First-principles data

α-cristobalite SiO2(101) with 4.9 Q3 silanols (single Si-OH) per nm², reaction O-HfBr3* + H2O → O-HfBr2(OH)* + HBr (co-reactant's ligand exchange; following O-H* + HfBr4 → O-HfBr3* + HBr; the grafted Hf is bonded to one O and one OH of the surface), periodic surface cell, 1.63 nm² by transition-state theory on r2SCAN+rVV10 (remark: this method missed its lab check on barriers; the products lie above the transition state) → base-10 logarithm of the per-site rate (s⁻¹, per free site) of barrier crossing from the gas at 1 Torr and 200 °C 3.4, base-10 logarithm of the per-site rate (s⁻¹, per free site) of barrier crossing from the gas at 1 Torr and 300 °C 3.4, base-10 logarithm of the per-site rate (s⁻¹, per free site) of barrier crossing from the gas at 1 Torr and 400 °C 3.4, log10 of the rate constant in s⁻¹ from the adsorbed state at 100 °C 1.3, log10 of the rate constant in s⁻¹ from the adsorbed state at 200 °C 4.1, log10 of the rate constant in s⁻¹ from the adsorbed state at 300 °C 5.8
Si(100)-(2×1), with one F on each dimer atom, etch step (*Ge)2SiF2 + HF(g) → (*Ge)SiF3 + *GeH (HF breaking the Si-Ge back bond; once the site has reacted with 1 F2; Ge in place of three of the site's Si neighbours), 1.18 nm² cell by transition-state theory on RPBE//r2SCAN+rVV10 (remark: r2SCAN+rVV10 missed its lab check on barriers) → log10 of the rate per empty site in s⁻¹ for gas-phase reactant at 1 Torr crossing the barrier at 25 °C -18.6, log10 of the rate per empty site in s⁻¹ for gas-phase reactant at 1 Torr crossing the barrier at 250 °C -9.6, log10 of the rate per empty site in s⁻¹ for gas-phase reactant at 1 Torr crossing the barrier at 600 °C -4.8
Si0.5Ge0.5(100)-(2×1), with one H on each dimer atom, reaction Si-H* + SiH2Cl2 → Si-SiH2Cl* + HCl (ligand exchange on a hydrogen-ended surface), 1.22 nm² cell by transition-state theory on r2SCAN+rVV10 (remark: not checked against measurements; one random arrangement of the alloy) → base-10 logarithm of the per-site rate (s⁻¹, per free site) of barrier crossing from the gas at 1 Torr and 100 °C -19.3, base-10 logarithm of the per-site rate (s⁻¹, per free site) of barrier crossing from the gas at 1 Torr and 200 °C -14.8, base-10 logarithm of the per-site rate (s⁻¹, per free site) of barrier crossing from the gas at 1 Torr and 300 °C -11.8, base-10 logarithm of the per-site rate (s⁻¹, per free site) of barrier crossing from the gas at 1 Torr and 400 °C -9.7, log10 of the rate constant in s⁻¹ from the adsorbed state at 100 °C -11.3, log10 of the rate constant in s⁻¹ from the adsorbed state at 200 °C -6.2